{"compound": "IBr", "space_group": "P2_1/c", "system": "pressure: 1 GPa", "method": "rVV10", "maximum distance from I to its first-shell neighbors [Å]": 3.005, "ΔV/V [%]": -5.807}
{"compound": "HfZr2N2", "space_group": "Immm", "method": "r2SCAN meta-GGA", "electron-phonon mass enhancement parameter λ": 0.732, "electron MFP at 300 K [nm]": 4.266}
{"compound": "InGaSSe", "space_group": "Pm", "method": "HSE06+D3", "calculated band gap [eV]": 1.78}
{"compound": "SnHgTeSe", "space_group": "Cm", "method": "DFT-LDA", "E_f [eV per atom]": -0.18}
{"compound": "LiCaCoH6", "space_group": "F-43m", "method": "r2SCAN meta-GGA", "V/N [Å³/atom]": 8.5}
{"compound": "TiCoAgCu", "space_group": "F-43m", "method": "r2SCAN meta-GGA", "V/N [Å³/atom]": 14.0}
{"compound": "NiGe", "space_group": "Pmmn", "method": "GGA-PBEsol", "crystallographic density Dx [g/cm³]": 8.550, "average distance from each atom to its closest neighbor [Å]": 2.353, "lattice parameter a [Å]": 3.196, "unit-cell parameter b [Å]": 3.316, "lattice parameter c [Å]": 4.813, "⟨dNN⟩ (Ge site, 6-fold coordination) [Å]": 2.438}
{"compound": "Mg2ZnCdPt2O8", "space_group": "Imm2", "system": "+1% strain applied along the [010] axis", "method": "MACE-MPA-0+D3(BJ) (machine-learned potential)", "strain energy [meV per atom]": 0.651, "uniaxial tensile stress (negative in compression) [GPa]": 1.806}
{"compound": "SrCaMgSe3", "space_group": "C2/c", "method": "r2SCAN+SOC", "V/N [Å³/atom]": 25.9}
{"compound": "W4SeTe7", "space_group": "Cm", "method": "HSE06 hybrid DFT", "calculated minimum direct energy gap [eV]": 1.260}
{"compound": "CsKLuInCl6", "space_group": "R3", "system": "constrained to the CsKScInCl6 lattice", "method": "PBE0", "calculated minimum direct energy gap [eV]": 4.949}
{"compound": "Sc2InN3", "space_group": "P-3m1", "system": "+1% uniaxial strain along [0001], other dimensions held", "method": "DFT-LDA", "strain energy [meV per atom]": 1.223, "uniaxial tensile stress (negative in compression) [GPa]": 4.014}
{"compound": "ordered Sn0.5Ge2.5C", "space_group": "Cmm2", "method": "HSE06 hybrid DFT", "E_f [eV per atom]": 0.63}
{"compound": "BeLiVO4", "space_group": "I-4", "method": "r2SCAN+D3(BJ)", "lowest Γ-point phonon frequency excluding acoustic modes (imaginary reported as negative) [cm-1]": 231.5, "mean high-frequency relative permittivity": 3.382, "mean long-wavelength refractive index": 1.839, "refractive index difference ne − no": -0.010}
{"compound": "MgIr2", "space_group": "Fd-3m", "method": "GGA-PBEsol", "isotropically averaged Drude plasma energy [eV]": 3.815, "mean ρ0 × λ over crystal directions [10⁻¹⁶ Ω m²]": 11.19, "ν_VRH": 0.355, "longitudinal sound velocity vl (polycrystalline) [km/s]": 4.653, "transverse wave speed cT in a polycrystalline solid [km/s]": 2.208, "ΘD (elastic) [K]": 292.4}
{"compound": "Nb5Al3", "space_group": "Cmmm", "system": "on the lattice of Nb5In3", "method": "GGA-PBEsol", "remark": "without LO-TO splitting", "highest optical phonon frequency at Γ [cm-1]": 270}